- amorphous In-Ga oxide (In:Ga = 2:1), O atom (bonded to 3 In at 2.07 to 2.12 Å), defect-free, quenched sample 7: r2SCAN (remark: such values missed their lab check; a learned potential made the glass; the sign means little, as η is near 1) C_Q(¹⁷O) 3.77 MHz, η (EFG) 0.96
- amorphous In-Zn oxide (In:Zn = 5:1), O atom (bonded to 3 In at 2.06 to 2.13 Å), defect-free, quenched sample 6: r2SCAN (remark: such values missed their lab check; a learned potential made the glass) C_Q(¹⁷O) 3.83 MHz, η (EFG) 0.17
- amorphous oxide of In and Zn in the atomic ratio 1:5, O atom (bonded to 1 In and 3 Zn at 1.91 to 2.22 Å) (the lower in coupling of 2 such), defect-free, quenched sample 4: HSE06 on r²SCAN geometries (remark: such values missed their lab check; a learned potential made the glass) C_Q(¹⁷O) 2.51 MHz
- amorphous 5:1:6 indium-gallium-zinc oxide, O atom (bonded to 1 In, 1 Ga and 1 Zn; 2.83 Å from the defect) at an O vacancy holding two H (charge +2; as one H on metal and a hydroxyl; the missing O was bonded to 4 Zn; nearest metals Zn at 1.9 Å, Zn at 1.9 Å, Zn at 2.0 Å, Zn at 2.0 Å and Ga at 3.6 Å): HSE06 on r²SCAN geometries (remark: such values missed their lab check; a learned potential made the glass) C_Q(¹⁷O) 5.02 MHz
- amorphous 2:1:1 indium-gallium-zinc oxide, O atom (bonded to 3 In; 3.98 Å from the defect) at interstitial H (charge +1; as a hydroxyl; nearest metals In at 2.5 Å, In at 2.5 Å, Ga at 2.5 Å, Ga at 2.5 Å and In at 2.9 Å): r2SCAN (remark: such values missed their lab check; a learned potential made the glass; the sign means little, as η is near 1) C_Q(¹⁷O) -3.00 MHz, η (EFG) 0.98
- amorphous 3:2:1 indium-gallium-zinc oxide, O atom (bonded to 1 In and 2 Ga; 2.29 Å from the defect) at interstitial H (charge -1; as H on metal; nearest metals In at 1.8 Å, Ga at 1.9 Å, Ga at 2.3 Å, In at 2.6 Å and Ga at 3.7 Å): HSE06 on r²SCAN geometries (remark: such values missed their lab check; a learned potential made the glass; usually not the lowest form at this charge; includes a lasting rearrangement of the glass) C_Q(¹⁷O) 4.23 MHz
- amorphous oxide of In and Zn in the atomic ratio 1:3, O atom (bonded to 1 In and 3 Zn at 1.96 to 2.18 Å), defect-free, quenched sample 7: r2SCAN (remark: such values missed their lab check; a learned potential made the glass) C_Q(¹⁷O) -2.20 MHz, η (EFG) 0.84
- amorphous oxide of In and Ga in the atomic ratio 1:1, O atom (bonded to 1 In and 2 Ga at 1.83 to 2.24 Å) (the higher in coupling of 2 such), defect-free, quenched sample 7: r2SCAN (remark: such values missed their lab check; a learned potential made the glass) C_Q(¹⁷O) 5.36 MHz, η (EFG) 0.58
- amorphous In-Ga-Zn oxide (In:Ga:Zn = 2:1:2), O atom (bonded to 1 In, 1 Ga and 2 Zn; 3.54 Å from the defect) at interstitial H (charge -1; as a hydroxyl; nearest metals In at 2.7 Å, Zn at 2.7 Å, Zn at 2.7 Å, Ga at 2.9 Å and Zn at 3.0 Å): r2SCAN (remark: such values missed their lab check; a learned potential made the glass; metals trap two of the electrons, and in HSE06 such forms are almost never as stable as charge +1; includes a lasting rearrangement of the glass) C_Q(¹⁷O) -2.71 MHz, η (EFG) 0.45
- a-InGaZnO4 (cooling rate 3 K/ps), O atom (bonded to 1 In, 1 Ga and 1 Zn; 3.52 Å from the defect) at interstitial H (charge +1; as a hydroxyl; nearest metals Ga at 2.4 Å, Zn at 2.5 Å, In at 2.9 Å, Zn at 3.0 Å and Ga at 3.3 Å): r2SCAN (remark: such values missed their lab check; a learned potential made the glass) C_Q(¹⁷O) 5.01 MHz, η (EFG) 0.21
- amorphous 2:1:3 indium-gallium-zinc oxide, O atom (bonded to 2 In, 1 Ga and 1 Zn; 3.93 Å from the defect) at interstitial H (charge +1; as a hydroxyl; nearest metals Zn at 2.4 Å, Zn at 2.4 Å, In at 2.5 Å, In at 2.6 Å and In at 2.7 Å): HSE06 on r²SCAN geometries (remark: such values missed their lab check; a learned potential made the glass) C_Q(¹⁷O) -2.49 MHz
- amorphous oxide of In and Zn in the atomic ratio 1:1, O atom (bonded to 2 In and 2 Zn at 2.01 to 2.19 Å), defect-free, quenched sample 7: r2SCAN (remark: such values missed their lab check; a learned potential made the glass) C_Q(¹⁷O) 1.70 MHz, η (EFG) 0.32
- amorphous 1:1:2 indium-gallium-zinc oxide, O atom (bonded to 2 In and 2 Zn; 2.89 Å from the defect) at an O vacancy holding two H (charge 0; as two H on metals; the missing O was bonded to 2 In and 2 Zn; nearest metals Zn at 1.8 Å, In at 2.2 Å, In at 2.4 Å, Zn at 2.6 Å and Ga at 3.3 Å): LAK on r²SCAN geometries (remark: such values missed their lab check; a learned potential made the glass) C_Q(¹⁷O) 1.74 MHz
- amorphous oxide of In and Ga in the atomic ratio 1:5, O atom (bonded to 1 In and 2 Ga at 1.89 to 2.10 Å), defect-free, quenched sample 4: r2SCAN (remark: such values missed their lab check; a learned potential made the glass) C_Q(¹⁷O) 6.13 MHz, η (EFG) 0.36
- amorphous 4:1:1 indium-gallium-zinc oxide, O atom (bonded to 2 In, 1 Ga and 1 Zn at 1.86 to 2.54 Å), defect-free, quenched sample 7: HSE06 on r²SCAN geometries (remark: such values missed their lab check; a learned potential made the glass) C_Q(¹⁷O) 3.07 MHz
- amorphous In-Zn oxide (In:Zn = 2:1), O atom (bonded to 3 In and 1 Zn; 2.54 Å from the defect) at interstitial H (charge -1; as H on metal; nearest metals Zn at 2.0 Å, In at 2.0 Å, Zn at 2.0 Å, Zn at 2.3 Å and Zn at 3.1 Å): LAK on r²SCAN geometries (remark: such values missed their lab check; a learned potential made the glass; it may ionize in a larger cell; usually not the lowest form at this charge) C_Q(¹⁷O) -2.66 MHz
- amorphous 3:1:1 indium-gallium-zinc oxide, O atom (bonded to 2 In and 2 Ga; 2.50 Å from the defect) at an O vacancy with one H 2.8 Å away (charge -1; as H on metal; the missing O was bonded to 3 In and 1 Ga; the metals nearest to the vacant site are Ga at 1.4 Å, In at 2.0 Å, In at 2.5 Å, In at 3.6 Å and Ga at 3.9 Å): LAK on r²SCAN geometries (remark: such values missed their lab check; a learned potential made the glass; metals trap two of the electrons, and in HSE06 such forms are almost never as stable as charge +1) C_Q(¹⁷O) 2.29 MHz
- amorphous oxide of Ga and Zn in the atomic ratio 1:5, O atom (bonded to 1 Ga and 2 Zn; 2.94 Å from the defect) at an O vacancy holding two H (charge 0; as two H on metals; the missing O was bonded to 1 Ga and 3 Zn; nearest metals Ga at 1.6 Å, Zn at 2.1 Å, Zn at 2.2 Å, Zn at 3.0 Å and Zn at 3.5 Å): r2SCAN (remark: such values missed their lab check; a learned potential made the glass; includes a lasting rearrangement of the glass) C_Q(¹⁷O) 3.96 MHz, η (EFG) 0.06
- amorphous 1:3:6 indium-gallium-zinc oxide, O atom (bonded to 2 Ga and 2 Zn; to 2 Ga and 1 Zn without the defect; 3.19 Å from the defect) at interstitial H (charge +1; as a hydroxyl; nearest metals Ga at 2.4 Å, Ga at 2.5 Å, Zn at 2.6 Å, Zn at 2.7 Å and Ga at 2.9 Å): LAK on r²SCAN geometries (remark: such values missed their lab check; a learned potential made the glass) C_Q(¹⁷O) -2.99 MHz
- amorphous oxide of Ga and Zn in the atomic ratio 5:1, O atom (bonded to 3 Ga; 2.66 Å from the defect) at an O vacancy with one H 2.1 Å away (charge -1; as H on metal; the missing O was bonded to 3 Ga; the metals nearest to the vacant site are Ga at 1.5 Å, Ga at 1.7 Å, Ga at 2.5 Å, Ga at 3.5 Å and Zn at 3.5 Å): r2SCAN (remark: such values missed their lab check; a learned potential made the glass; metals trap two of the electrons) C_Q(¹⁷O) 4.91 MHz, η (EFG) 0.82
- amorphous oxide of Ga and Zn in the atomic ratio 1:2, O atom (bonded to 2 Ga and 2 Zn at 1.86 to 2.37 Å), defect-free, quenched sample 3: HSE06 on r²SCAN geometries (remark: such values missed their lab check; a learned potential made the glass) C_Q(¹⁷O) 3.87 MHz
- amorphous In-Ga-Zn oxide (In:Ga:Zn = 10:1:1), O atom (neighbours In at 2.03 Å (which has 5 O), In at 2.03 Å (6 O), In at 2.12 Å (5 O); 3.04 Å from the defect) at interstitial H (charge -1; as H on metal; nearest metals In at 1.7 Å, Zn at 2.2 Å, Ga at 3.0 Å, In at 3.1 Å and In at 3.5 Å): LAK on r²SCAN geometries (remark: such values missed their lab check; a learned potential made the glass; usually not the lowest form at this charge; includes a lasting rearrangement of the glass) C_Q(¹⁷O) 4.46 MHz, η (EFG) 0.20
- amorphous oxide of In and Ga in the atomic ratio 1:2, O atom (bonded to 3 In and 1 Ga at 2.00 to 2.32 Å), defect-free, quenched sample 7: HSE06 on r²SCAN geometries (remark: such values missed their lab check; a learned potential made the glass; the sign means little, as η is near 1) C_Q(¹⁷O) -2.04 MHz
- amorphous 5:1:3 indium-gallium-zinc oxide, O atom (bonded to 4 In; to 4 In and 1 Zn without the defect; 3.51 Å from the defect) at an O vacancy holding one H (charge -1; as H on metal; the missing O was bonded to 2 In and 2 Zn; nearest metals In at 1.7 Å, In at 2.0 Å, Zn at 2.3 Å, Zn at 2.9 Å and Ga at 3.6 Å): r2SCAN (remark: such values missed their lab check; a learned potential made the glass; it may ionize in a larger cell; metals trap two of the electrons, and in HSE06 such forms are almost never as stable as charge +1; the sign means little, as η is near 1) C_Q(¹⁷O) -2.31 MHz, η (EFG) 0.98